Computed values

* Zn4CdIn3Ga4 in I4mm: r2SCAN+D3(BJ)-ATM (remark: doubtful) E$_{mix}$ (ref. ZnInGa and ZnCdGa, both P4/nmm) 3.679 meV/atom
* Zn4Cd3InGa4 in I4mm: LDA (remark: doubtful: it includes the strain energy of another functional's geometry) E$_{mix}$ (ref. ZnInGa and ZnCdGa, both P4/nmm) 0.485 meV/atom